First-principles data

Compound; Symmetry; Theory; Formation energy [eV atom⁻¹]
ordered Ge0.5Si0.5C; P3m1, #156; rSCAN; 0.02